Computed values

We ran SevenNet-l3i5 (machine-learned potential) on S6 Se1 Zn7 (#160) (remark: without LO-TO splitting) and found that its highest-frequency Γ mode without LO–TO splitting is 310 cm-1.
When CoTiAl2 (P4/mmm) is calculated with PET-OMat-S (machine-learned potential), the E_f is -0.50 eV/atom.
When Al2 Ga1 In1 S6 (#146) is calculated with WC, the computed band gap is 1.34 eV.
When KInSe2 (P-4m2) is calculated with r2SCAN, the softest optical mode frequency at q = 0 (negative if unstable) is 38.40 cm-1.
We ran PBE on ordered In0.8Ga0.2Sb (#160) (P = 3 GPa) (remark: doubtful) and found that its near-Fermi-level density of states (DOS, window half-width ≈ 0.2 eV) is 0.025 states/eV per atom.
We ran PBE on Mo1 O6 Sr2 Zn1 (#225) (P = 4.5 GPa) and found that its a-axis lattice constant is 7.935 angstrom, its mass density is 5.750 g/cm³, its mean nearest-neighbour (NN) spacing is 2.105 angstrom and its mean distance between the zinc site and the 6 closest atoms is 2.056 angstrom.
We ran PBE on Hg1 Mg6 Te7 (#160) (in the unit cell of Cd6HgTe7) and found that its mean nearest-neighbour (NN) spacing is 2.864 angstrom and its mean distance between the magnesium site and the 4 closest atoms is 2.863 angstrom.
When ordered WS1.5Se0.5 (#8) is calculated with MACE-MPA-0+D3(BJ) (machine-learned potential), the mean atomic volume is 18.4 Å³/atom.